{"compound": "NbVP", "space_group": "Pnma, No. 62", "system": "r²SCAN geometry, b < a < c setting", "method": "LAK + Boltzmann transport with a constant relaxation time", "remark": "the same calculation in r2SCAN missed its lab check on Hall coefficients for a constant mean free path", "ordinary weak-field Hall coefficient at 295 K (negative if electron-like) (field along a) [×10⁻¹⁰ m³/C]": -3.13, "ordinary weak-field Hall coefficient at 295 K (negative if electron-like) (field along b) [×10⁻¹⁰ m³/C]": -2.70, "ordinary weak-field Hall coefficient at 295 K (negative if electron-like) (field along c) [×10⁻¹⁰ m³/C]": -2.02, "ordinary weak-field Hall coefficient at 295 K (negative if electron-like) (averaged over directions) [×10⁻¹⁰ m³/C]": -2.62}
{"compound": "single Cu adatom on one layer of pseudomorphic Ru on Mo(110)", "method": "transition-state theory on PBEsol with r2SCAN+rVV10's prefactor", "remark": "not checked against measurements; the added element's arrangement is assumed", "rate per path of hopping in the easiest direction (25 °C) [s⁻¹]": 490, "rate per path of hopping in the easiest direction (100 °C) [s⁻¹]": 48000, "rate per path of hopping in the easiest direction (250 °C) [s⁻¹]": 8.8e+06, "rate per path of hopping in the easiest direction (400 °C) [s⁻¹]": 1.6e+08}
{"compound": "amorphous gallium-zinc oxide (2:1 Ga:Zn)", "system": "O atom (neighbours Ga at 1.85 Å (which has 4 O), Ga at 1.89 Å (4 O), Ga at 1.89 Å (3 O); 3.06 Å from the defect) at an O vacancy holding one H (charge 0; as H on metal; the missing O was bonded to 3 Ga; nearest metals Ga at 1.6 Å, Ga at 2.1 Å, Ga at 2.1 Å, Zn at 3.4 Å and Ga at 3.5 Å)", "method": "r2SCAN", "remark": "not checked against measurements; a learned potential made the glass; this form is never the stable one in HSE06", "isotropic ¹⁷O hyperfine coupling [MHz]": -72.5, "principal ¹⁷O hyperfine value (smallest in size) [MHz]": -63.8, "principal ¹⁷O hyperfine value (middle in size) [MHz]": -64.0, "principal ¹⁷O hyperfine value (largest in size) [MHz]": -89.7}
{"compound": "bare alpha-quartz SiO2 (0001) with bridging-oxygen (siloxane) termination", "system": "reaction BCl3 → BCl2* + Cl* (dissociative adsorption), simulation box cross-sectional area: 1.44 nm2", "method": "rev-vdW-DF2//r2SCAN+rVV10", "remark": "not checked against measurements; may be largely strain", "reaction energy (from the separated reactants to the product) [eV]": 2.67}
{"compound": "β-Si3N4", "space_group": "P63/m", "system": "Cd on Si's site", "method": "r2SCAN", "unpaired electrons (charge -1)": 1, "unpaired electrons (charge -2)": 0.0}
{"compound": "single gas-phase pair of neutral Cr and Ta atoms", "system": "lowest electronic state found, classical scattering, repulsive part of the potential, vs. center-of-mass energy", "method": "scalar-relativistic CCSD(T)", "remark": "not checked against measurements; less sure, as one determinant describes the pair poorly", "momentum-transfer cross section (at 100 eV) [Å²]": 3.78, "momentum-transfer cross section (at 300 eV) [Å²]": 2.53, "momentum-transfer cross section (at 1000 eV) [Å²]": 1.49, "momentum-transfer cross section (at 3000 eV) [Å²]": 0.816}
{"compound": "B4-type AlN with 25% of its cation sites occupied by B, columnar dopant ordering along the c axis", "system": "unstrained Al36B12N48 supercell", "method": "LDA", "static permittivity perpendicular to c (at fixed strain)": 8.88, "static permittivity along c (at fixed strain)": 10.07}
{"compound": "product complex of the gas-phase reaction HfCpCl3 + Si(OSiH3)3 → HfCpCl2 + SiCl(OSiH3)3", "system": "doublet; second reactant: a molecular model of an E′ centre, which is a threefold Si with an unpaired electron; surface modeled: silica", "method": "ωB97M-V//ωB97X-D3(BJ)", "remark": "not checked against measurements; strong spin-orbit coupling is left out", "enthalpy at 298 K relative to the separated reactants [kJ/mol]": -69.1}
{"compound": "clean Ru(0001) surface", "system": "reaction Ru(dmbd)(CO)3 → Ru(dmbd)(CO)2* + CO* (Ru(dmbd)(CO)3 = tricarbonyl(2,3-dimethylbutadiene)ruthenium) at a full inhibitor layer of trimethoxy(propyl)silane (bound by Si(nPr)(OMe)3 → SiC6H15O3* + ½ H2; 1.9 per nm²), 1.57 nm² supercell, gas pressure 10 Pa", "method": "transition-state theory on r2SCAN+rVV10", "remark": "not checked against measurements; from a constrained structure, not a true saddle; the inhibitors move aside, over an unknown barrier; the top may be a constrained point on the way into the layer; with estimated vibrations", "log10 of the net rate per site in s⁻¹, ignoring competing reactions (150 °C)": -28.3, "log10 of the net rate per site in s⁻¹, ignoring competing reactions (250 °C)": -23.4, "log10 of the net rate per site in s⁻¹, ignoring competing reactions (350 °C)": -20.0}
{"compound": "hydroxylated hexagonal La2O3(0001) at a coverage of 10.0 OH per nm²", "system": "reaction O-Hf(C5H5)(NMe2)2* + H2O → O-Hf(C5H5)(NMe2)(OH)* + HNMe2 (co-reactant's ligand exchange; following O-H* + HfCp(NMe2)3 → O-Hf(C5H5)(NMe2)2* + HNMe2; the grafted Hf is bonded to one O and one OH of the surface), slab model with a 1.20 nm² lateral cell", "method": "HSE06-D3(BJ)//r2SCAN+rVV10", "remark": "not checked against measurements; other bonds change too", "reaction energy (from the separated reactants to the separated products) [eV]": -1.26}
{"compound": "aluminum nitride (AlN)", "space_group": "P63mc, No. 186", "system": "ordered alloy formed by replacing 1 out of every 2 Al atoms with Ga, WZ, AlGaN2 cell, P3m1, net charge 0, full Ga (0001) planes, pure shear on the (10-10)[-12-10] slip system, other σ_ij relaxed", "method": "PBEsol", "true shear stress (at 21% shear strain) [GPa]": 17.7, "true shear stress (at 24.5% shear strain) [GPa]": 18.3, "true shear stress (at 28% shear strain) [GPa]": 17.9}
{"compound": "a-Al2O3 with a surface OH coverage of 7.2 per nm²", "system": "inhibitor layer of chlorotrimethylsilane (bound by SiMe3Cl + H* → SiC3H9* + HCl), 1.11 nm² surface unit cell, packing density 0.9 molecules/nm²", "method": "r2SCAN+rVV10", "remark": "one patch of a glass that a learned potential made; the slab has a lower form", "highest occupied level of the slab (relative to vacuum) [eV]": -6.50, "lowest unoccupied level of the slab (relative to vacuum) [eV]": -2.16}
{"compound": "Te-substituted Pca2₁ ZrO2, 6.25% of cation sites", "system": "zero external stress, single Zr30Te2O64 SQS cell, concerted ferroelectric switching by O migration across the cation layers via Pbcm", "method": "r2SCAN+rVV10", "mean travel of the anions relative to the cations [Å]": 0.714, "effective charge of an anion over its travel [e]": -2.08}
{"compound": "c-silicon", "system": "Sb–F defect pair (Sb_Si–F_i), charge 0, C3v symmetry, local vibrational mode: the only one, mainly a stretch of Si-F", "method": "PBEsol at r2SCAN's lattice", "harmonic wavenumber (64-site cell, one k-point) [cm-1]": 511}
{"compound": "clean W(110) surface", "system": "reaction HfCp(OMe)3 → C8H13HfO3* + H* (by C-H scission; HfCp(OMe)3 = (cyclopentadienyl)trimethoxohafnium) at a full inhibitor layer of acetylacetone (enol) (bound by Hacac → C5H7O2* + ½ H2; 2.7 per nm²), less one molecule per cell,, 1.48 nm² supercell, gas pressure 10 Pa", "method": "transition-state theory on rev-vdW-DF2//r2SCAN+rVV10", "remark": "not checked against measurements; from a constrained structure, not a true saddle; other bonds change too; with estimated vibrations", "log10 of the net rate per site in s⁻¹, ignoring competing reactions (150 °C)": 1.0, "log10 of the net rate per site in s⁻¹, ignoring competing reactions (250 °C)": 2.4, "log10 of the net rate per site in s⁻¹, ignoring competing reactions (350 °C)": 0.9}
{"compound": "AlN, layered hexagonal, buckling suppressed by constraint, cation-site dopants Mg (4.17%) and Hf (4.17%)", "system": "σ = 0, single SQS configuration, Al44Mg2Hf2N48", "method": "r2SCAN", "remark": "not checked against measurements", "energy relative to the wurtzite phase [meV per formula unit]": 191.2}